emplectite (BiCuS2) / r2SCAN+D3 / total magnetic moment per atom 0.00 μB per atom
Mn3GaAs2 (Cmcm) / r²SCAN (remark: the magnetic order is undecided) / total magnetic moment per atom 0.00 μB per atom
MgPdSi (P-62m, #189) / r²SCAN / total magnetic moment per atom 0.00 μB per atom
CsZnSb (P63/mmc) / HSEsol / total magnetic moment per atom 0.00 μB per atom
Fe3V2O8 (R-3m, #166) / r²SCAN / total magnetic moment per atom 0.92 μB per atom
BaSrRh3Au (R3m, #160) / r²SCAN / total magnetic moment per atom 0.00 μB per atom
Sr(OH)F (P63mc) / r2SCAN+rVV10 / total magnetic moment per atom 0.00 μB per atom
MgPdSi2S6 (C2/m, #12) / optB86b-vdW / total magnetic moment per atom 0.00 μB per atom